Calculated properties

## MgLa2GeO6 (R-3, No. 148), +3% uniaxial strain along [11-20]
MS-PBEl results
theoretical smallest direct gap: 4.649 eV

## TaNbCo2Si2 (P-4m2, No. 115), +1.5% biaxial strain in the (001) plane
MACE-MPA-0 (machine-learned potential) results
energy relative to the unstrained cell: 6.279 meV/atom
mean in-plane stress, positive in tension: 4.362 GPa

## Sb2Se2Te (R3m, No. 160), -2% uniaxial strain along [0001]
HSE06+D3(BJ) results
theoretical band gap: 0.35 eV

## Li7O2Cl3 (I4/mmm), at 1.5 GPa
r2SCAN results
remark: without LO-TO splitting
top optical phonon: 620 cm-1

## HfTiVSi6 (Cm, No. 8)
PBEsol results
density of states within about 0.2 eV of the Fermi level: 0.482 states/eV per atom
shear modulus (Hill average): 106.5 GPa
Young's modulus (Hill average): 259.2 GPa
Poisson's ratio (Hill average): 0.217
longitudinal speed of sound in a polycrystal: 7.099 km/s
transverse speed of sound in a polycrystal: 4.268 km/s

## NbPdGe (P-6m2, No. 187), on the lattice of HfPdGe
SCAN results
density of states within about 0.2 eV of the Fermi level: 0.687 states/eV per atom
mean Fermi velocity: 2.997 10⁵ m/s

## BaZrCo2 (P4/mmm, No. 123)
HSE06 results
energy of formation: 0.00 eV/atom

## Ir2In3 (P-3m1, No. 164)
r2SCAN results
lowest optical phonon at the zone centre (negative if imaginary): 89.95 cm⁻¹